Within r2SCAN+rVV10, the reaction O-H* + MoOCl4 → O-MoOCl3* + HCl at a full inhibitor layer of ethanol (bound by EtOH + OH* → C2H5O* + H2O; 3.4 per nm²) on amorphous SiO2 with 4.1 OH per 100 Å² of surface (1.45 nm² cell) (remark: one patch of a glass that a learned potential made; the slab has a lower form) is found to have a reacting H-Cl distance at the transition state of 1.49 Å, a reacting Mo-O distance at the transition state of 2.08 Å, a reacting O-H distance at the transition state of 1.31 Å and a reacting Mo-Cl distance at the transition state of 2.72 Å.